Simulation summary

Al<sub>5</sub>PdZr (P4/mmm, no. 123), Al-site Ni (NiAl) (11-fold site), 1 in 20
functional: HSE03
density of states within about 0.4 eV of the Fermi level: 0.271 states/eV per atom

Ni2AgZnF8 (Cmmm), neutral F vacancy (next to 1 Ag, 1 F and 2 Ni), 24-atom cell
functional: DFT-PBEsol
remark: not the ground state
density of states within about 0.4 eV of the Fermi level: 0.570 states/eV per atom
spin polarisation near the Fermi level: -44.81 %
net spin moment of the cell: 7.946 μB
largest spin moment on one atom: 1.689 μB

MnCuIn<sub>2</sub>S<sub>4</sub> (I-42m, no. 121), Mn-site Re (ReMn), 1 in 4
functional: DFT (r2SCAN)
density of states within about 0.4 eV of the Fermi level: 0.287 states/eV per atom
spin polarisation near the Fermi level: -9.86 %
net spin moment of the cell: 14.26 μB
largest spin moment on one atom: 4.357 μB

Ag11CuSn3Sb (Pmm2), neutral Ag vacancy (site 6 of 6), 32-atom cell
functional: DFT (r2SCAN)
density of states within about 0.4 eV of the Fermi level: 0.275 states/eV per atom

Hf2ZrRhAu2Al3 (Amm2), neutral Hf-on-Al antisite (site 2 of 2), 36-atom cell
functional: HSE12s
density of states within about 0.4 eV of the Fermi level: 0.376 states/eV per atom

Pd<sub>3</sub>La<sub>2</sub>MgAs<sub>4</sub> (C222, no. 21), Pd-site Cu (CuPd) (4-fold site), 1 in 9
functional: hybrid DFT (HSE06)
density of states within about 0.4 eV of the Fermi level: 0.186 states/eV per atom

AuPt<sub>5</sub> (P4/mmm, no. 123), Pt-site Ni (NiPt) (site 3 of 3), 1 in 20
functional: DFT (r2SCAN)
density of states within about 0.4 eV of the Fermi level: 1.193 states/eV per atom
spin polarisation near the Fermi level: -11.14 %
net spin moment of the cell: 4.183 μB
largest spin moment on one atom: 1.141 μB

CuAu<sub>4</sub> (C2/m, no. 12), neutral missing Cu atom (VCu), 30-atom cell
functional: DFT-PBEsol
density of states within about 0.4 eV of the Fermi level: 0.290 states/eV per atom

Sn<sub>4</sub>AuAg<sub>9</sub> (P1, no. 1), middle pair
functional: DFT (r2SCAN)
density of states within about 0.4 eV of the Fermi level: 0.296 states/eV per atom
interaction energy of the pair (negative for attraction): -0.006 eV

Hf5Ti5Ge6 (Amm2)
functional: rev-vdW-DF2
density of states within about 0.4 eV of the Fermi level: 0.597 states/eV per atom

UTl3 (Pm-3m), Hf substituting for U, 1 in 8
functional: DFT (r2SCAN)
density of states within about 0.4 eV of the Fermi level: 0.557 states/eV per atom
spin polarisation near the Fermi level: 3.48 %
net spin moment of the cell: 2.811 μB
largest spin moment on one atom: 2.678 μB

ZrCaLi<sub>2</sub>As<sub>4</sub> (P4mm, no. 99)
functional: DFT (r2SCAN)
density of states within about 0.4 eV of the Fermi level: 0.255 states/eV per atom